DFT results

Q: What does harmonic transition-state theory on rev-vdW-DF2 give for the decomposition of adsorbed SiCl3N(C(CH3)(NCH3))(CH3) to adsorbed N,N'-dimethylacetamidinate and adsorbed SiCl3 over the Co/Si-terminated (110) surface of CoSi2 (Me-amd: N,N'-dimethylacetamidinate) (remark: this method missed its lab check on barriers; a lower, chelated state may have been missed; the saddle is mainly another motion than the bond's breaking)?
A: The decadic logarithm of the forward rate coefficient in s⁻¹ at 200 °C is 5.0, the decadic logarithm of the forward rate coefficient in s⁻¹ at 300 °C is 6.0 and the decadic logarithm of the forward rate coefficient in s⁻¹ at 400 °C is 6.8.

Task: estimate the DFT-HSE06 result for H_i–Ca_Hf in m-HfO2 (charge 0, spin 1/2, about C1 symmetry, nucleus: Hf with 7 O at 2.05 to 2.28 Å, 2.12 Å from the atom with the most spin) (remark: this charge is never the stable one; the isotropic part lacks core polarization).
Answer: isotropic hyperfine coupling constant of ¹⁷⁷Hf -16.3 MHz and dipolar ¹⁷⁷Hf hyperfine coupling constant T (A∥ = a_iso + 2T) -0.64 MHz

Q: What does r2SCAN+rVV10 give for the ligand transfer F* + AlCl2(CH3) → Cl* + AlFCl(CH3), which hands Cl to a top Zr atom (originally bonded to 6 F) on ZrF4(-111) in the β phase (periodic surface cell, 1.80 nm² in area) (remark: this method missed its lab check on barriers; a higher saddle may lie on the way)?
A: The E(TS) − E(adsorbed state) is 0.64 eV, the transition-state energy vs. reactants at infinite separation is -1.06 eV, the reverse reaction barrier with the products still adsorbed is 0.37 eV and the effective activation energy Ea,eff (largest uphill climb from any state to a later one, desorption included) is 1.73 eV.

Task: estimate the r2SCAN with half a core hole result for an O atom (neighbours In at 2.07 Å (which has 4 O), In at 2.14 Å (5 O), In at 2.17 Å (5 O); 2.42 Å from the defect) at an O vacancy (charge 0; the missing O was bonded to 4 In; nearest metals In at 1.8 Å, In at 2.0 Å, In at 2.4 Å, In at 2.7 Å and In at 3.9 Å) in amorphous phase of In-Ga-Zn-O with 10:1:1 cation stoichiometry (1 eV smearing, energy calibration from the experimental ZnO peak position) (remark: such values missed their lab check; a learned potential made the glass).
Answer: oxygen K-edge XAS onset (0.25 Mb cross-section threshold) 530.58 eV, normalized first moment of the O K-edge XAS spectrum over 528–548 eV 538.01 eV, position of the 1st of 3 absorption peaks at the O K edge 532.9 eV, O K-edge photoabsorption peak location (no. 2 of 3) 537.8 eV and O K-edge XANES peak position (peak 3 of 3) 540.2 eV

Task: estimate the r2SCAN+rVV10 on rev-vdW-DF2 geometries result for an ordered monolayer of the carboxylic acid C12H24O3 (R-COOH → RCOO* + H*, R = 11-hydroxyundecyl, H* on a surface anion) on pristine (10-10) face of GaN (remark: this kind of calculation missed its lab check).
Answer: surface coverage that minimizes the energy per molecule (out of 2.43, 3.04 and 4.06) 3.04 molecules/nm²

Q: What does DFT-r2SCAN give for O vacancy near the amorphous Y2O3/amorphous SiO2 interface (site in the amorphous Y2O3 film, 5.3 Å off interface 1, CN = 3 (Y)) (remark: one site in one model; a lower structure may be missing; the same calculation in HSE06 missed its lab check)?
A: The trap energy ET − EV for the +2/+1 transition, with respect to the a-Y2O3 valence band is 2.80 eV.

Task: estimate the r2SCAN on HSE06 geometries result for Mg_Ga–Cd_Ga in GaP (charge -1, spin 1/2, about Cs symmetry, nucleus: Cd with 4 P at 2.48 to 2.52 Å, part of the defect, 2.52 Å from the atom with the most spin) (remark: the isotropic part lacks core polarization).
Answer: ¹¹¹Cd isotropic hyperfine coupling constant 106 MHz and b(¹¹¹Cd) [A∥ = a + 2b] -24.9 MHz

Task: estimate the HSE06//r2SCAN+rVV10 result for hydroxylated monoclinic ZrO2 (001) surface with 7.5 bridging OH/nm², after uptake of 5.6 HCl/nm² (periodic surface cell, 1.07 nm² in area) (remark: a rebuilt layer, which a real surface needn't reach).
Answer: highest occupied state of the slab's upper half relative to the vacuum level -9.01 eV and E_CBM − E_vac for the slab's top half -4.09 eV

Task: estimate the DFT-HSE06 result for Sc on C's site in C in Fd-3m (net spin 1 μB at charge 0 and 0 μB at charge -1) (remark: such energies were too low in their lab check).
Answer: Eem^vert (e⁻ capture, initial q = 0) 2.86 eV, vertical absorption energy for exciting an electron from the defect at charge -1 to the conduction band 3.78 eV, Eem for hole capture at q = -1 (vertical, if radiative) 1.52 eV and vertical photoionization energy for hole emission from charge state 0 2.43 eV

Task: estimate the DFT-r2SCAN result for an O atom (bonded to 2 In and 1 Ga; 2.78 Å from the defect) at an O vacancy with one H 3.2 Å away (charge -1; as H on metal; the missing O was bonded to 3 In and 1 Ga; the metals nearest to the vacant site are Zn at 1.4 Å, In at 1.8 Å, In at 2.3 Å, Ga at 3.0 Å and Ga at 3.5 Å) in amorphous InGaZnO4 of low density (5.53 g/cm³) (remark: not checked against measurements; a learned potential made the glass; metals trap two of the electrons, and in HSE06 such forms are almost never as stable as charge +1; includes a lasting rearrangement of the glass; without the cell's charged background, about 0.2 eV higher per unit of positive charge; with the core hole its sign may differ).
Answer: initial-state O 1s core-level shift (CLS) from the mean O binding energy in the defect-free film -0.16 eV and initial-state contribution to the O 1s binding energy shift, referenced to the same atom with no defect present 0.07 eV

Task: estimate the r2SCAN+rVV10 result for the reaction La-O + HCl → La-Cl + H-O of one molecule with one La-O bond in LaAlO3 (amorphous) (a single bond of length 2.5 Å selected for low TS energy, target La bound to 6 O, departing O bound to 1 Al plus 3 La at 91°, 111° and 141° from the bond) (remark: this method missed its lab check on reaction energies; a learned potential made the glass; other bonds change too; the search is unsure in glasses with a metal; the molecule falls apart with no barrier).
Answer: reaction energy relative to the gas-phase molecule and the pristine glass (negative = exothermic) -1.11 eV

Q: What does r2SCAN + transition-state theory give for oxygen interstitial defect in a-In-Zn-O, In/Zn = 1/5 (average over sites) (remark: a learned potential made the glass; not checked against measurements; it may sooner change its charge at most sites; a lower hop is often missed)?
A: The lg of the lowest-barrier O-O bond exchange rate to another O pair in s⁻¹, charge 0, at 100 °C is 0.7, the lg of the lowest-barrier O-O bond exchange rate to another O pair in s⁻¹, charge 0, at 250 °C is 4.2 and the lg of the lowest-barrier O-O bond exchange rate to another O pair in s⁻¹, charge 0, at 400 °C is 6.2.